Calculated properties

With r²SCAN+SOC, we obtain for Sc3Sb2Te [Immm, #71] a calculated energy gap of 0.0 eV.